Calculated properties

Within r2SCAN+rVV10, GaNb4Te8 (space group R3m, no. 160) is found to have an average electron effective mass of 1.10 m_0.
CsW(PO4)2 (space group C2/m, no. 12) was studied in r2SCAN+U, where its electron effective mass for density of states calculations equals 6.1 m_0, its electron effective density of states (Nc) at 300 K equals 3.8e+20 per cm³, its energy distance to the next-lowest conduction band with the same spin orientation equals 0.08 eV, its hole effective mass m_h* equals 21 m_0, its hole density-of-states effective mass equals 16 m_0 and its valence-band effective DOS at 300 K equals 1.7e+21 per cm³.
Within r2SCAN+rVV10, Ag2HgSiSe4 (space group I-42m, no. 121) is found to have an average Bader volume of Ag of 23.2 Å^3, an average Bader volume of Hg of 26.9 Å^3, an average Bader volume of Si of 8.9 Å^3 and an average Bader volume of Se of 30.3 Å^3.
Sc3Zr3PdTe2 (space group P-62m) was studied in r²SCAN, where its average QTAIM charge of Sc equals 1.29 e, its average QTAIM charge of Zr equals 0.76 e, its average QTAIM charge of Pd equals -2.59 e and its average QTAIM charge of Te equals -1.78 e.
Within r²SCAN, Nb3V3Pt2 (space group Pmm2, no. 25) is found to have a plasma frequency of 2.66 eV, a Fermi-surface rms average of v_F of 2.37 ×10⁵ m/s, a λ × ρ_0 of 18.5 ×10⁻¹⁶ Ω m², a lowest free-carrier plasma energy of 2.33 eV, a maximum plasma frequency of 2.96 eV and a resistivity scaling figure of merit ρλ for the best axis of 16.1 ×10⁻¹⁶ Ω m².
Zr4SnC2Bi (space group P-6m2) was studied in r²SCAN, where its Zr 4d orbital occupancy per atom equals 3.0, its DOS-weighted average of E − E_F over occupied Zr 4d states equals -2.85 eV, its Sn 5s orbital occupancy per atom equals 1.5, its DOS-weighted average of E − E_F over occupied Sn 5s states equals -7.58 eV, its Sn 5p orbital occupancy per atom equals 2.8 and its DOS-weighted average of E − E_F over occupied Sn 5p states equals -2.85 eV.
Within r²SCAN, Ti2CSe (space group P6_3/mmc, no. 194) is found to have a Ti–C nearest-neighbor distance of 2.17 angstrom and a Ti–Se nearest-neighbor distance of 2.62 angstrom.
TbAlTeO6 (space group P312, no. 149) was studied in r²SCAN, where its m_e* (∥ ab) equals 0.55 m_0 and its electron effective mass along c equals 0.59 m_0.